Calculated properties

With PBE+D3(BJ), we obtain for HfZrTi2O8 (Pmm2) an energy of formation of -3.22 eV per atom. With PBE, we obtain for Sr2PbNbO6 (#99) an energy of formation of -2.28 eV per atom. With PBE, we obtain for Dy4Zr5Ni2As4 (#127) an energy of formation of -0.81 eV per atom. Calculations on InAl5P6 (#8) with PBE yield an energy of formation of -0.55 eV per atom. Calculations on ordered Mg0.5Hg0.5S (#115) with PBEsol yield an energy of formation of -0.79 eV per atom. With PBEsol, we obtain for ordered ZnSe0.5Te0.5 (#115) an energy of formation of -0.51 eV per atom. Calculations on Y3GaN4 (#215) with PBE yield an energy of formation of -1.10 eV per atom. Calculations on Mg3Cd2ZnSe6 (P1) (P1 order with 50% unlike pairs) with SevenNet-0+D3(BJ) (machine-learned potential) yield an energy of formation of -0.91 eV per atom. With PBE, we obtain for Zr4SiC (Imma) an energy of formation of -0.44 eV per atom. With PW91, we obtain for BaTiPCl (#160) an energy of formation of -1.29 eV per atom. With PBE, we obtain for Fe6GaSn (#187) (ferromagnetic configuration) (remark: doubtful: it includes the strain energy of another functional's geometry) an energy of formation of 0.00 eV per atom. Calculations on TaWCrC (#187) with rSCAN (remark: doubtful: it includes the strain energy of another functional's geometry) yield an energy of formation of 0.12 eV per atom.